Computed values

With GGA-PBE, we obtain for the point defect Au_{Ni} in ruthenium cobalt nickel silicide RuCoNi2Si8 (P4/mmm, no. 123) (1 in 4) an energy of substitution of 1.66 eV.
With DFT-LDA, we obtain for the point defect Zn_{Co} in cobalt nickel silicide CoNiSi4 (P4/mmm, no. 123) (1 in 4) (remark: doubtful: it includes the strain energy of another functional's geometry) an energy of substitution of 3.74 eV.
Calculations on the point defect Sb_{Sn} (4-fold site) in SnCSi (P3m1, no. 156) (1 in 8) with GGA-PBEsol yield an energy of substitution of 1.30 eV.
Calculations on Pb substituting for Ag in rock-salt AgCl (Fm-3m) (1 in 16) with DFT-LDA (remark: doubtful) yield an energy of substitution of 0.05 eV.
Calculations on the point defect Sb_{Mg} in magnesium tin oxide MgSn2O3 (P21/m, no. 11) (1 in 4) with GGA-PBE yield an energy of substitution of 3.51 eV.
With MACE-MPA-0 (machine-learned potential), we obtain for the point defect Ir_{Pd} in vacancy-ordered double perovskite Cs2PdI6 (1 in 4) an energy of substitution of 0.26 eV.
Calculations on the point defect Cl_{Te} in a sheet of TiSTe (1 in 12) with GGA-PBEsol yield an energy of substitution of -1.23 eV.
Calculations on Co substituting for Pt in K2PtC2 (P-3m1) (1 in 6) with r2SCAN meta-GGA (remark: doubtful) yield an energy of substitution of 2.38 eV.
With PET-OMat-S (machine-learned potential), we obtain for the point defect S_{Ge} (site 3 of 3) in SiGe (Imm2, no. 44) (1 in 15) an energy of substitution of 1.06 eV.
Calculations on the point defect Bi_{S} (site 7 of 7) in W4S7Se (P3m1, no. 156) (1 in 21) with rev-vdW-DF2 yield an energy of substitution of 3.01 eV.
With SevenNet-l3i5 (machine-learned potential), we obtain for Ga substituting for Zn in ScZnInO4 (R3m) (1 in 4) an energy of substitution of -0.31 eV.
With PET-OMAD-S (machine-learned potential), we obtain for the point defect Bi_{Sb} (6-fold site) in GeSb4Te4 (P-3m1, no. 164) (1 in 16) an energy of substitution of -0.23 eV.